{"compound": "monoclinic HfO4Ti(001) slab", "space_group": "#12", "system": "d_slab = 21.7 Å", "experiment": "HfO4Ti (orthorhombic, Pbcn): optical gap 3.42 eV (nanostructure, nanocrystalline sputtered film, allowed indirect transition, optical transmission)", "method": "DFT (PBE)", "theoretical energy gap [eV]": 2.86}
{"compound": "tetragonal BaI2Li4Se2", "space_group": "#123", "method": "BLYP+D3", "remark": "doubtful: it includes the strain energy of another functional's geometry", "formation energy per atom [eV/atom]": -1.67}